First-principles data

Q: What does DFT (r2SCAN) give for Sr2Pd3 (space group P63/mmc)?
A: The density is 6.99 g/cm³, the energy above competing phases is 176 meV/atom, the cohesive energy is 3.65 eV/atom and the states at Fermi level is 0.36 per eV per atom.

Task: estimate the DFT (r2SCAN) result for Ge(TeO₃)₂ (space group P2₁/c, monoclinic).
Answer: density 5.10 g/cm³, energy above competing phases -13 meV/atom and cohesive energy 4.15 eV/atom

Q: What does DFT (r2SCAN) give for half-Heusler MgNiSb?
A: The density is 6.19 g/cm³, the energy above competing phases is -50 meV/atom, the cohesive energy is 3.41 eV/atom and the states at Fermi level is 0.48 per eV per atom.

Task: estimate the r2SCAN+U result for Cu₁₆MgCd₇O₃₂ (space group I4̄, tetragonal).
Answer: density 6.59 g/cm³ and energy above competing phases 11 meV/atom

Q: What does r2SCANh give for BiCu₁₆Ga₁₅Te₁₆S₁₆ (space group P1, triclinic)?
A: The density is 5.47 g/cm³ and the energy above competing phases is 55 meV/atom.

Task: estimate the DFT (r2SCAN) result for BaSr₂Ca₂F₁₀ (space group I4/mmm, tetragonal).
Answer: density 4.10 g/cm³, energy above competing phases 32 meV/atom and cohesive energy 5.44 eV/atom

Q: What does DFT (r2SCAN) give for Y₂GaS (space group Cmcm, orthorhombic)?
A: The density is 5.16 g/cm³, the energy above competing phases is 4 meV/atom, the cohesive energy is 5.05 eV/atom and the states at Fermi level is 0.39 per eV per atom.

Task: estimate the r2SCAN+U+rVV10 result for MgMn₂SnO₆ (space group R3, rhombohedral).
Answer: density 5.39 g/cm³ and energy above competing phases 48 meV/atom